Computed values

gaseous GeH3(OH), name: hydroxygermane | ωB97M-V without VV10//ωB97X-D3(BJ) | net dipole moment: 1.52 D
Si(100)(2×1) with two H atoms per dimer (one on each Si), etch step (*O)(*Si)(*SiH)SiF + HF(g) + H2O(g) → (*Si)(*SiH)SiF2···*OH + H2O(g) (HF adding across the Si-O back bond, with H2O as the proton's relay; O inserted in one of its back bonds), A_cell = 1.18 nm² | HSE06-D3(BJ)//r²SCAN+rVV10 with a ωB97M-V cluster correction (remark: not checked against measurements) | energy of co-adsorption of both molecules prior to reaction (exothermic negative): -0.83 eV | ΔE_rxn with reactants and products at infinite separation: 0.46 eV | reaction energy from separated reactants to adsorbed products: -0.25 eV
surface reaction CH₃C(CH)CH₂_ads → CH₃C(CH)CH_ads + H_ads on RhAl(110), Al/Rh termination | harmonic transition-state theory on rev-vdW-DF2 (remark: this method missed its lab check on barriers) | log10 of the rate constant of the forward reaction in s⁻¹ at 200 °C: 8.3 | log10 of the rate constant of the forward reaction in s⁻¹ at 300 °C: 9.2 | log10 of the rate constant of the forward reaction in s⁻¹ at 400 °C: 9.8 | log10 k_b (s⁻¹ per site, unit coverages) at 300 °C: 8.9
amorphous In-Ga-Zn-O (In:Ga:Zn = 5:1:3), O atom (neighbours Zn at 1.95 Å (which has 4 O), Zn at 2.08 Å (5 O), In at 2.20 Å (5 O), In at 2.22 Å (6 O); 2.41 Å from the defect) at interstitial H (charge 0; as H on metal; nearest metals Zn at 1.8 Å, In at 2.0 Å, In at 2.7 Å, Zn at 2.9 Å and Zn at 3.6 Å) | HSE06 on r²SCAN geometries (remark: a learned potential made the glass; the structure isn't a minimum in HSE06; this form is never the stable one in HSE06) | local s spin magnetization inside the PAW sphere: 0.006 electrons | p-projected spin density integrated over the atomic PAW sphere: 0.162 electrons
Cl-doped monolayer MoS₂, Cl substituting for S at 1.4 nm⁻², 1.40 nm² slab cell | r²SCAN+rVV10 (remark: from a provisional projection) | initial-state average ICOHP of the back bonds to S left unbroken, for surface Mo that gains 1 added Cl neighbors: -3.46 eV | mean ICOHP of remaining molybdenum–sulfur back bonds after the modification at surface Mo attached to 1 added Cl: -3.48 eV
bimolecular gas-phase exchange TaI₅ + SiH₂Cl₂ → TaClI₄ + SiH₂ClI | ωB97X-D3(BJ) | length of the first reactant's tantalum–iodine bond undergoing reaction: 2.61 Å | MBO(Ta–I) for the reacting bond in the first reactant: 1.26 | first reactant's Hirshfeld charge on tantalum: 0.34 e | separation between the Si and Cl atoms of the second reactant's reacting bond: 2.04 Å | Mayer bond order of the reacting Si-Cl bond in the second reactant: 1.18 | q_Hirshfeld(Si) in reactant 2: 0.35 e
isolated neutral Ar–Bi diatomic system, state: lowest found, energy reference: free atoms | scalar-relativistic PBE0 (remark: not checked against measurements; lacks spin-orbit coupling, which matters here) | V(r = 2.8 Å): 0.705 eV | V(r = 3 Å): 0.387 eV | V(r = 3.25 Å): 0.178 eV | V(r = 3.5 Å): 0.079 eV | V(r = 3.75 Å): 0.032 eV
a-InGaZnO₄ model prepared by cooling at 3 K/ps, O atom (bonded to 1 In, 2 Ga and 1 Zn at 1.84 to 2.39 Å), melt-quench model no. 1, without defects | DFT (r2SCAN) (remark: such values missed their lab check; a learned potential made the glass) | ¹⁷O quadrupolar coupling constant C_Q: 3.20 MHz | EFG tensor asymmetry: 0.87
hydrogenated amorphous silicon carbide (SiC:H) with 42% H (modelled as Si40C44H60), reaction Si-CH3 + NH3 → Si-NH2 + CH4 of one molecule with one Si-CH3 bond, at one 1.87 Å bond picked for a low transition state, with the attacked Si bonded to 1 H and 3 C, and the leaving C to 3 H and 1 Si at angles of 107°, 112° and 114° to the bond | r²SCAN+rVV10 (remark: the glass is a bond-switching model) | change in zero-point energy on forming the prereaction complex from the gas-phase molecule and the empty glass: 0.07 eV | ZPE(TS) − ZPE(free gas) − ZPE(empty glass): -0.04 eV | ZPE of products minus ZPE of reactants (free gas and empty glass as reactants, by-product removed to the gas phase): 0.00 eV
amorphous In-Ga-Zn oxide (In:Ga:Zn = 2:3:1), O atom (bonded to 2 In and 2 Ga; 2.82 Å from the defect) at interstitial H (charge -1; as a hydroxyl; nearest metals Ga at 2.4 Å, In at 2.6 Å, Ga at 2.6 Å, In at 3.0 Å and Zn at 3.1 Å) | DFT (r2SCAN) (remark: not checked against measurements; a learned potential made the glass; metals trap two of the electrons, and in HSE06 such forms are almost never as stable as charge +1; without the cell's charged background, about 0.2 eV higher per unit of positive charge; with the core hole its sign may differ) | initial-state chemical shift of the O 1s binding energy from its mean in the defect-free film: 0.04 eV | O 1s binding energy shift without final-state effects, relative to the same atom in the absence of the defect: -0.27 eV
gas-phase reaction GeMe(NH2)3 → GeMe(NH2)2 + NH2 | ωB97M-V//PBE0-D3(BJ) (remark: not checked against measurements) | enthalpy of bond dissociation at 298 K: 366.5 kJ mol⁻¹ | Gibbs energy change on reaction at 298 K and 1 bar: 314 kJ mol⁻¹ | Gibbs energy change on reaction at 500 K and 1 bar: 278 kJ mol⁻¹ | Gibbs energy change on reaction at 700 K and 1 bar: 244 kJ mol⁻¹
RuAl (space group Pm-3m), unsupported 1.04-nm-thick nanosheet with (100) faces, made, 7 atomic planes thick, aluminum outermost on each side | RPBE on rescaled r²SCAN geometries (remark: this method missed its lab check on elements' work functions) | Φ: 3.14 eV